DFT-r2SCAN gives Rb2Sb4O11 (space group C2/m) a band gap pressure coefficient of 79.4 meV/GPa, a calculated volumetric deformation potential of the energy gap of -6.29 eV, a calculated V(∂Eg^dir/∂V) of -6.85 eV and a bulk modulus (K) of 79.3 GPa.

r2SCAN+U+rVV10 gives CoMn3O8 (space group R-3m) a band gap pressure coefficient of -38.7 meV/GPa, a calculated volumetric deformation potential of the energy gap of 1.78 eV, a calculated V(∂Eg^dir/∂V) of 1.82 eV, a logarithmic volume derivative of the magnetic moment of 0.14 and a bulk modulus (K) of 45.9 GPa.

r2SCAN+rVV10 predicts that C9H24Ga2N2 (space group P2/c) has a band gap pressure coefficient of 217 meV/GPa, a calculated volumetric deformation potential of the energy gap of -2.16 eV, a calculated V(∂Eg^dir/∂V) of -2.32 eV and a bulk modulus (K) of 10.0 GPa.

DFT-r2SCAN gives SrIr4Ga2Ge4 (strontium iridium gallium germanide) (space group I-42m) a band gap pressure coefficient of 0.1 meV/GPa, a calculated volumetric deformation potential of the energy gap of -0.02 eV, a calculated V(∂Eg^dir/∂V) of -0.05 eV and a bulk modulus (K) of 150 GPa.

DFT-r2SCAN predicts that Zn3OF4 (space group Cc) has a band gap pressure coefficient of 27.7 meV/GPa, a calculated volumetric deformation potential of the energy gap of -2.77 eV, a calculated V(∂Eg^dir/∂V) of -3.08 eV and a bulk modulus (K) of 99.9 GPa.

r2SCAN+rVV10 predicts that Ba2SnSbP (space group P2_1/m) has a band gap pressure coefficient of -13.5 meV/GPa, a calculated volumetric deformation potential of the energy gap of 0.38 eV, a calculated V(∂Eg^dir/∂V) of 0.40 eV and a bulk modulus (K) of 28.4 GPa.

r2SCAN+rVV10 predicts that C8H8ClCuN2 (space group P-1) has a band gap pressure coefficient of -97.3 meV/GPa, a calculated volumetric deformation potential of the energy gap of 1.22 eV, a calculated V(∂Eg^dir/∂V) of 1.17 eV and a bulk modulus (K) of 12.6 GPa.

r2SCAN+rVV10 gives C22H30FeO4 (space group P-1) a band gap pressure coefficient of 30.5 meV/GPa, a calculated volumetric deformation potential of the energy gap of -0.34 eV, a calculated V(∂Eg^dir/∂V) of -0.34 eV and a bulk modulus (K) of 11.1 GPa.

r2SCAN+rVV10 gives K2ScP2S7 (space group P-1) a band gap pressure coefficient of 32.8 meV/GPa, a calculated volumetric deformation potential of the energy gap of -0.79 eV, a calculated V(∂Eg^dir/∂V) of -1.01 eV and a bulk modulus (K) of 24.0 GPa.

r2SCAN+rVV10 gives C20H14N6PdS4 (space group P-1) a band gap pressure coefficient of 95.6 meV/GPa, a calculated volumetric deformation potential of the energy gap of -1.22 eV, a calculated V(∂Eg^dir/∂V) of -1.46 eV and a bulk modulus (K) of 12.8 GPa.

r2SCAN+rVV10 gives C8H5N5 (space group P-1) a band gap pressure coefficient of -58.0 meV/GPa, a calculated volumetric deformation potential of the energy gap of 0.74 eV, a calculated V(∂Eg^dir/∂V) of 0.66 eV and a bulk modulus (K) of 12.7 GPa.

r2SCAN+rVV10 gives La2GeS5 (space group P2_1/c) a band gap pressure coefficient of 37.2 meV/GPa, a calculated volumetric deformation potential of the energy gap of -2.24 eV, a calculated V(∂Eg^dir/∂V) of -0.79 eV and a bulk modulus (K) of 60.2 GPa.